ordered VAs₀.₅P₀.₅ (Amm2, orthorhombic) by WC (remark: doubtful: it includes the strain energy of another functional's geometry) → ΔE_mix vs. P63/mmc VP and P63/mmc VAs 7.827 meV/atom